| formula | space group | functional | remark | magnetic moment per atom [μB/atom] |
|---|---|---|---|---|
| Cu24Ta8Se31S | R3m | r2SCANh | - | 0.00 |
| Y3Pd2Ge3 | Cmcm | r²SCAN | - | 0.00 |
| Cu6AuGe | P-6m2 | r2SCAN+rVV10 | - | 0.00 |
| BiCu3O6 | Cmmm | r²SCAN | - | 0.40 |
| CuCdVO4 | Cmcm, #63 | r2SCAN+U+rVV10 | - | 0.00 |
| Er2PdGa3 | Cm | r²SCAN | 4f moments left out | 0.00 |
| Ni7AsP2 | Cc, #9 | r²SCAN | - | 0.00 |
| Rh7Pt3 | C2/m, #12 | r²SCAN | - | 0.00 |
| ZnNiP2O7 | P21/c, #14 | r2SCAN+U | - | 0.00 |
| Al6Ge5 | R-3c | r2SCAN+rVV10 | - | 0.00 |
| Sb3Se2 | C2/m, #12 | r2SCAN+D4 | - | 0.00 |
| TaN | P63/mmc, #194 | r²SCAN | - | 0.00 |